| Crystal | Symmetry | Method | Result |
|---|---|---|---|
| Ag2Au8Sb | P4/mmm | r2SCAN meta-GGA | real permittivity ε′ at 633 nm -12; dielectric loss factor ε″ at 633 nm wavelength 9.8 |
| tetragonal Ca$_{4}$BiAsO | I4mm | r²SCAN shifted to the HSE06 gap + SOC | refractive index n (λ → ∞) 2.76; high-frequency dielectric constant 7.63; refractive index at 589 nm 3.24; long-wavelength birefringence 0.070; birefringence value (Δn) at λ = 589 nm 0.148; direct absorption onset at α = 1 μm⁻¹ 1.54 eV |
| monoclinic Ba$_{3}$Au$_{4}$P$_{2}$ | C2/m | r²SCAN+rVV10 | average volume per atom 26.2 A^3/atom |
| monoclinic Tl$_{3}$InPu$_{2}$Te$_{6}$ | C2/m | r²SCAN+rVV10 | In–Te nearest-neighbor distance 3.00 Å; Pu–Te nearest-neighbor distance 3.14 Å; Tl–Te nearest-neighbor distance 3.42 Å |
| tetragonal ScAlGe$_{2}$ | I4/mmm | r2SCAN meta-GGA | volume-normalised absorption cross-section of a small spherical particle in water over 400–700 nm 9.2 μm²/μm³; volume-normalised absorption cross-section of a small spherical particle in water over 700–1350 nm 3.9 μm²/μm³ |
| Cs3KCa2F9 | P-3m1 | HSE06 hybrid DFT | largest unsigned sphere-projected magnetic moment among fluorine sites 0.16 Bohr magnetons |
| monoclinic Cs$_{2}$GeSe$_{3}$ | C2/m | r²SCAN+rVV10 shifted to the HSE06 gap | direct absorption onset at α = 1 μm⁻¹ 2.95 eV; calculated offset of the absorption onset above the band gap 0.28 eV; direct absorption onset at α = 10 μm⁻¹ 3.45 eV; direct absorption coefficient at 589 nm 0.00 per μm; theoretical maximum power conversion efficiency of a 0.5 μm thick solar cell from direct absorption 5.0 % |
| tetragonal SrAg$_{2}$Zn$_{2}$ | I4/mmm | r2SCAN meta-GGA | electric field gradient V$_{zz}$ at Zn -0.88 ×10²¹ V/m²; electric field gradient asymmetry η at the zinc nucleus 0.00; Zn quadrupolar coupling constant C$_{Q}$ (absolute value) 2.60 MHz; frequency of the uppermost Zn NQR line 0.780 MHz |